wurtzite AlN with Gd on 33.3% of the cation sites, (0001) film at 0% biaxial strain, one quasi-random Al32Gd16N48 cell, lowest unconstrained path found for polarization reversal in 48 formula units by DFT (r2SCAN) (remark: not checked against measurements) -> transition-state energy for polarization switching, relative to the initial polar state 21.4 meV per formula unit